| formula | case | theory | remark | result |
|---|---|---|---|---|
| amorphous TiN with one added Ga atom | relaxed from the largest voids, mean over sites | RPBE on r2SCAN geometries | the same calculation in r2SCAN missed its lab check; a learned potential made the glass; a lower path may be missing; other atoms move most in some hops; the glass settled further at some sites; single hops understate the barrier to diffusion | smallest single-jump activation barrier 1.47 eV |
| amorphous TaB2 with one added Nb atom | relaxed from the largest voids, mean over sites | DFT (r2SCAN) | this method missed its lab check; a learned potential made the glass; other atoms move most in some hops; single hops understate the barrier to diffusion | smallest single-jump activation barrier 3.15 eV; E_sol at the saddle point of the easiest hop, referenced to bulk Nb 2.89 eV |
| amorphous W39Si23N38 with one added Na atom | relaxed from the largest voids, mean over sites | RPBE on r2SCAN geometries | the same calculation in r2SCAN missed its lab check; a learned potential made the glass; the glass settled further at some sites; single hops understate the barrier to diffusion | smallest single-jump activation barrier 2.19 eV; E_sol at the saddle point of the easiest hop, referenced to bulk Na 2.12 eV |
| amorphous NbN with one added Si atom | relaxed from the largest voids, mean over sites | RPBE on r2SCAN geometries | the same calculation in r2SCAN missed its lab check; a learned potential made the glass; other atoms move most in some hops; the glass settled further at some sites; single hops understate the barrier to diffusion | smallest single-jump activation barrier 1.32 eV; E_sol at the saddle point of the easiest hop, referenced to bulk Si 2.04 eV |
| amorphous Ni55W45 with one added Zr atom | relaxed from the largest voids, mean over sites | RPBE on r2SCAN geometries | the same calculation in r2SCAN missed its lab check; a learned potential made the glass; other atoms move most in some hops; single hops understate the barrier to diffusion | smallest single-jump activation barrier 2.57 eV |
| amorphous W36Si14N50 with one added Ta atom | relaxed from the largest voids, mean over sites | DFT (r2SCAN) | this method missed its lab check; a learned potential made the glass; other atoms move most in some hops; the glass settled further at some sites; single hops understate the barrier to diffusion | smallest single-jump activation barrier 1.86 eV; E_sol at the saddle point of the easiest hop, referenced to bulk Ta 0.37 eV |
| amorphous Ru80P20 with one added Pd atom | relaxed from the largest voids, mean over sites | RPBE on r2SCAN geometries | the same calculation in r2SCAN missed its lab check; a learned potential made the glass; some hops don't start from their lowest state; single hops understate the barrier to diffusion | smallest single-jump activation barrier 1.05 eV |
| amorphous TaB2 with one added Zr atom | relaxed from the largest voids, mean over sites | RPBE on r2SCAN geometries | the same calculation in r2SCAN missed its lab check; a learned potential made the glass; single hops understate the barrier to diffusion | smallest single-jump activation barrier 2.89 eV; E_sol at the saddle point of the easiest hop, referenced to bulk Zr 2.45 eV |
| amorphous Ti38B25N37 with one added K atom | relaxed from the largest voids, mean over sites | DFT (r2SCAN) | this method missed its lab check; a learned potential made the glass; other atoms move most in some hops; single hops understate the barrier to diffusion | smallest single-jump activation barrier 2.59 eV; E_sol at the saddle point of the easiest hop, referenced to bulk K 5.18 eV |
| an extra In atom in amorphous Zr41Si11N48 | relaxed from the largest voids, mean over sites | DFT (r2SCAN) | this method missed its lab check; a learned potential made the glass; the glass settled further at some sites; other atoms move most in some hops; single hops understate the barrier to diffusion | smallest single-jump activation barrier 0.96 eV; E_sol at the saddle point of the easiest hop, referenced to bulk In 2.42 eV |
| amorphous Ti38B25N37 with one added Y atom | relaxed from the largest voids, mean over sites | DFT (r2SCAN) | this method missed its lab check; a learned potential made the glass; other atoms move most in some hops; single hops understate the barrier to diffusion | smallest single-jump activation barrier 2.91 eV; E_sol at the saddle point of the easiest hop, referenced to bulk Y 1.78 eV |
| amorphous Ni50Ta50 with one added Ge atom | relaxed from the largest voids, mean over sites | DFT (r2SCAN) | this method missed its lab check; a learned potential made the glass; single hops understate the barrier to diffusion | smallest single-jump activation barrier 1.25 eV |
| an extra Bi atom in amorphous TaC | relaxed from the largest voids, mean over sites | DFT (r2SCAN) | this method missed its lab check; a learned potential made the glass; the glass settled further at some sites; single hops understate the barrier to diffusion | smallest single-jump activation barrier 2.82 eV; E_sol at the saddle point of the easiest hop, referenced to bulk Bi 5.28 eV |
| amorphous TiB2 with one added Ag atom | relaxed from the largest voids, mean over sites | DFT (r2SCAN) | this method missed its lab check; a learned potential made the glass; the glass settled further at some sites; other atoms move most in some hops; single hops understate the barrier to diffusion | smallest single-jump activation barrier 2.77 eV; E_sol at the saddle point of the easiest hop, referenced to bulk Ag 4.14 eV |
| an extra Mg atom in amorphous Ru72B28 | relaxed from the largest voids, mean over sites | DFT (r2SCAN) | this method missed its lab check; a learned potential made the glass; other atoms move most in some hops; single hops understate the barrier to diffusion | smallest single-jump activation barrier 2.04 eV |
| amorphous Ru50Ti50 with one added Mg atom | relaxed from the largest voids, mean over sites | DFT (r2SCAN) | this method missed its lab check; a learned potential made the glass; single hops understate the barrier to diffusion | smallest single-jump activation barrier 0.80 eV |
| amorphous Ni50Ta50 with one added Ga atom | relaxed from the largest voids, mean over sites | PBEsol on r2SCAN geometries | the same calculation in r2SCAN missed its lab check; a learned potential made the glass; some hops end in hardly any well; single hops understate the barrier to diffusion | smallest single-jump activation barrier 1.32 eV |
| amorphous Mo2C with one added Ag atom | relaxed from the largest voids, mean over sites | DFT (r2SCAN) | this method missed its lab check; a learned potential made the glass; other atoms move most in some hops; single hops understate the barrier to diffusion | smallest single-jump activation barrier 2.13 eV; E_sol at the saddle point of the easiest hop, referenced to bulk Ag 4.73 eV |
| amorphous Ru50Ti50 with one added Ga atom | relaxed from the largest voids, mean over sites | RPBE on r2SCAN geometries | the same calculation in r2SCAN missed its lab check; a learned potential made the glass; single hops understate the barrier to diffusion | smallest single-jump activation barrier 1.12 eV |
| amorphous WSi2 with one added Na atom | relaxed from the largest voids, mean over sites | RPBE on r2SCAN geometries | the same calculation in r2SCAN missed its lab check; a learned potential made the glass; some hops end in hardly any well; other atoms move most in some hops; single hops understate the barrier to diffusion | smallest single-jump activation barrier 1.78 eV; E_sol at the saddle point of the easiest hop, referenced to bulk Na 2.79 eV |
| an extra Hf atom in amorphous Ru46W28N26 | relaxed from the largest voids, mean over sites | PBEsol on r2SCAN geometries | the same calculation in r2SCAN missed its lab check; a learned potential made the glass; single hops understate the barrier to diffusion | smallest single-jump activation barrier 1.81 eV; E_sol at the saddle point of the easiest hop, referenced to bulk Hf -0.26 eV |
| amorphous Zr41Si11N48 with one added Hf atom | relaxed from the largest voids, mean over sites | PBEsol on r2SCAN geometries | the same calculation in r2SCAN missed its lab check; a learned potential made the glass; single hops understate the barrier to diffusion | smallest single-jump activation barrier 1.56 eV |
| amorphous W4N with one added Mg atom | relaxed from the largest voids, mean over sites | DFT (r2SCAN) | this method missed its lab check; a learned potential made the glass; other atoms move most in some hops; the glass settled further at some sites; single hops understate the barrier to diffusion | smallest single-jump activation barrier 1.33 eV; E_sol at the saddle point of the easiest hop, referenced to bulk Mg 2.63 eV |
| amorphous TiN with one added Y atom | relaxed from the largest voids, mean over sites | RPBE on r2SCAN geometries | the same calculation in r2SCAN missed its lab check; a learned potential made the glass; single hops understate the barrier to diffusion | smallest single-jump activation barrier 1.95 eV |